Computed values

optB88-vdW predicts that monoclinic SnGe4C (C2) has a formation energy per atom of 0.5 eV/atom.
r2SCAN gives orthorhombic SrHfFe2Ga10 (Pmmm) (remark: doubtful: it includes the strain energy of another functional's geometry) a formation energy per atom of -0.2 eV/atom.
PET-OMat-S (machine-learned potential) predicts that rhombohedral Li2BiSbS6 (R-3) has a formation energy per atom of -0.3 eV/atom.
SevenNet-0 (machine-learned potential) predicts that trigonal IrNi3Si2 (P-3m1) has a formation energy per atom of -0.5 eV/atom.
PBE gives Sn3SiO8 (Immm) a formation energy per atom of -1.8 eV/atom.
PET-OMat-S (machine-learned potential) predicts that hexagonal ZnLa2P2Te (P-6m2) has a formation energy per atom of -1.1 eV/atom.
PBE predicts that orthorhombic Ag2CuSn (Pmm2) (remark: doubtful: it includes the strain energy of another functional's geometry) has a formation energy per atom of 0.0 eV/atom.
LDA gives orthorhombic MnCo7 (Pmm2) (remark: doubtful: it includes the strain energy of another functional's geometry) a formation energy per atom of 0.1 eV/atom.
PBEsol gives Ge3Hf3N8 (Pm) (remark: doubtful) a formation energy per atom of -0.8 eV/atom.
SCAN gives a sheet of GaGe2SbS5 (remark: doubtful: it includes the strain energy of another functional's geometry) a formation energy per atom of -0.3 eV/atom.
r2SCAN+rVV10 gives trigonal HfZrWN3 (P3m1) (remark: doubtful: it includes the strain energy of another functional's geometry) a formation energy per atom of -1.4 eV/atom.
PET-OMat-S (machine-learned potential) predicts that Ga2PAs (Pm) has a formation energy per atom of -0.4 eV/atom.
SevenNet-l3i5 (machine-learned potential) predicts that monoclinic TiIrPd2Si4 (Pm) has a formation energy per atom of -0.5 eV/atom.
revPBE gives orthorhombic WTiO4 (Cmmm) a formation energy per atom of -2.4 eV/atom.
rev-vdW-DF2 predicts that WV6N7 (R-3) (remark: doubtful: it includes the strain energy of another functional's geometry) has a formation energy per atom of -1.0 eV/atom.
MACE-MPA-0 (machine-learned potential) predicts that WMo (Cmme) has a formation energy per atom of 0.0 eV/atom.